Formula	Case	Functional	Remark	Result
bare (101)-oriented anatase TiO2 substrate	ordered monolayer of the alcohol C10H5F17O (R-OH → RO* + H*, R = 1H,1H,2H,2H-perfluorodecyl, H* on a surface anion)	rev-vdW-DF2	not checked against measurements; a small difference, which magnifies errors; at one density or more, protons moved, so the layer isn't quite the equation's product	reaction energy ΔEr per molecule inserted into the monolayer (from 2.07 to 2.58 molecules/nm², negative if downhill) -2.1 eV; reaction energy ΔEr per molecule inserted into the monolayer (from 2.58 to 3.45 molecules/nm², negative if downhill) -1.5 eV
pristine Pt(111)	ordered monolayer of the alcohol C12H26O (R-OH → RO* + ½ H2, R = dodecyl)	r2SCAN+rVV10 on rev-vdW-DF2 geometries	not checked against measurements; a small difference, which magnifies errors	reaction energy ΔEr per molecule inserted into the monolayer (from 3.75 to 4.28 molecules/nm², negative if downhill) 0.1 eV; reaction energy ΔEr per molecule inserted into the monolayer (from 4.28 to 5.00 molecules/nm², negative if downhill) -0.8 eV
bare (100) surface of MgO	ordered monolayer of the amine C6H7N (R-NH2 → RNH2*, R = phenyl)	rev-vdW-DF2	not checked against measurements; a small difference, which magnifies errors; at one density or more, not every molecule is bonded to the surface	reaction energy ΔEr per molecule inserted into the monolayer (from 3.79 to 4.55 molecules/nm², negative if downhill) -0.7 eV
pristine Ir(111)	ordered monolayer of the phosphonic acid C12H27O3P (R-PO(OH)2 → RPO3* + H2, R = dodecyl)	rev-vdW-DF2	not checked against measurements; a thicker slab probably binds a little more strongly; a small difference, which magnifies errors	reaction energy ΔEr per molecule inserted into the monolayer (from 3.93 to 4.49 molecules/nm², negative if downhill) -2.2 eV; reaction energy ΔEr per molecule inserted into the monolayer (from 4.49 to 5.24 molecules/nm², negative if downhill) -1.3 eV
bare (100) surface of ZrN	ordered monolayer of the phosphonic acid C18H39O3P (R-PO(OH)2 → RPO3H* + ½ H2, R = octadecyl)	r2SCAN+rVV10 on rev-vdW-DF2 geometries	not checked against measurements; a small difference, which magnifies errors	reaction energy ΔEr per molecule inserted into the monolayer (from 3.18 to 3.82 molecules/nm², negative if downhill) -6.6 eV; reaction energy ΔEr per molecule inserted into the monolayer (from 3.82 to 4.77 molecules/nm², negative if downhill) -5.1 eV
bare AlN(10-10)	ordered monolayer of the phosphonic acid C18H39O3P (R-PO(OH)2 → RPO3H* + H*, R = octadecyl, H* on a surface anion)	r2SCAN+rVV10 on rev-vdW-DF2 geometries	not checked against measurements; a small difference, which magnifies errors; at one density or more, protons moved, so the layer isn't quite the equation's product	reaction energy ΔEr per molecule inserted into the monolayer (from 2.59 to 3.24 molecules/nm², negative if downhill) -8.6 eV
bare TiN(100)	ordered monolayer of the phosphonic acid C6H2F5O3P (R-PO(OH)2 → RPO3H* + ½ H2, R = pentafluorophenyl)	rev-vdW-DF2	not checked against measurements; a small difference, which magnifies errors	reaction energy ΔEr per molecule inserted into the monolayer (from 2.80 to 3.20 molecules/nm², negative if downhill) -5.8 eV; reaction energy ΔEr per molecule inserted into the monolayer (from 3.20 to 3.74 molecules/nm², negative if downhill) -3.3 eV
bare SnO2(110) in the rutile structure	ordered monolayer of the phosphonic acid C4H11O3P (R-PO(OH)2 → RPO3H* + H*, R = butyl, H* on a surface anion)	optB88-vdW on rev-vdW-DF2 geometries	not checked against measurements; sensitive to the slab's thickness; a small difference, which magnifies errors; at one density or more, a proton has passed between the heads, so the equation gives their average form; at one density or more, protons moved, so the layer isn't quite the equation's product	reaction energy ΔEr per molecule inserted into the monolayer (from 2.33 to 3.11 molecules/nm², negative if downhill) -2.4 eV
pristine Re(0001)	ordered monolayer of the thiol C12H26S (R-SH → RS* + ½ H2, R = dodecyl)	BEEF-vdW on rev-vdW-DF2 geometries	not checked against measurements; a small difference, which magnifies errors	reaction energy ΔEr per molecule inserted into the monolayer (from 3.81 to 4.36 molecules/nm², negative if downhill) -2.0 eV; reaction energy ΔEr per molecule inserted into the monolayer (from 4.36 to 5.08 molecules/nm², negative if downhill) -1.1 eV
clean wurtzite ZnO(10-10)	ordered monolayer of the phosphonic acid C11H26NO3P (R-PO(OH)2 → RPO3H* + H*, R = 11-aminoundecyl, H* on a surface anion)	rev-vdW-DF2	not checked against measurements; a small difference, which magnifies errors; at one density or more, protons moved, so the layer isn't quite the equation's product	reaction energy ΔEr per molecule inserted into the monolayer (from 2.39 to 2.98 molecules/nm², negative if downhill) -4.2 eV
pristine Ta(110)	ordered monolayer of the thiol C7H8S (R-SH → RS* + ½ H2, R = benzyl)	BEEF-vdW on rev-vdW-DF2 geometries	not checked against measurements; a small difference, which magnifies errors; at one density or more, a packing with broken molecules is lower, so the layer may not last	reaction energy ΔEr per molecule inserted into the monolayer (from 4.35 to 5.21 molecules/nm², negative if downhill) -0.5 eV
pristine Al(111)	ordered monolayer of the phosphonic acid C2H7O3P (R-PO(OH)2 → RPO3H* + ½ H2, R = ethyl)	rev-vdW-DF2	not checked against measurements; a thicker slab binds a little more weakly; a small difference, which magnifies errors	reaction energy ΔEr per molecule inserted into the monolayer (from 3.63 to 4.15 molecules/nm², negative if downhill) -2.4 eV; reaction energy ΔEr per molecule inserted into the monolayer (from 4.15 to 4.84 molecules/nm², negative if downhill) -1.9 eV
bare CoSi2(111), ending in a Si-Co-Si trilayer	ordered monolayer of the carboxylic acid C19H38O2 (R-COOH → RCOO* + ½ H2, R = octadecyl)	rev-vdW-DF2	not checked against measurements; a small difference, which magnifies errors	reaction energy ΔEr per molecule inserted into the monolayer (from 3.28 to 4.10 molecules/nm², negative if downhill) -3.8 eV; reaction energy ΔEr per molecule inserted into the monolayer (from 4.10 to 5.47 molecules/nm², negative if downhill) 2.9 eV